First-principles data

Within rev-vdW-DF2, GeBi4Te7 [P-3m1, No. 164] (under uniaxial strain of -1.5% in the [0001] direction) is found to have a mean strain normal to the load axis of 0.395 %.